Computed values

Compound, Space group, System, Functional, Calculated bandgap [eV]
LuH3O3, P63, -1.5% biaxial strain in the (11-20) plane, PBEsol, 3.85